Q: What does r2SCAN meta-GGA give for a Zn atom (bonded to 3 O and 1 H; to 4 O without the defect; 1.77 Å from the defect) at an O vacancy holding one H (charge +1; as H on metal; the missing O was bonded to 1 In, 1 Ga and 2 Zn; nearest metals Ga at 1.9 Å, Zn at 2.0 Å, In at 2.3 Å, Zn at 2.6 Å and Ga at 3.5 Å) in amorphous InGaZnO4 of low density (5.53 g/cm³) (remark: not checked against measurements; a learned potential made the glass; without the cell's charged background, about 0.2 eV higher per unit of positive charge; with the core hole its sign may differ)?
A: The ΔEB(Zn 1s, initial state) with respect to the pristine-film Zn average is 0.66 eV and the initial-state ΔBE(Zn 1s) vs. the same atom without the defect is 0.87 eV.